{"compound": "O3 on a GaN(0001) slab with 75% as many Cl as top Ga atoms", "system": "coverage 0.95 per nm², intact", "method": "rev-vdW-DF2//r²SCAN+rVV10", "remark": "not checked against measurements; distant slab atoms move, so it may depend on the cell's size; the slab has an unscreened polarization field; at best metastable, as a reacted form is lower in r2SCAN+rVV10", "adsorption energy (negative if bound) [eV]": -0.16}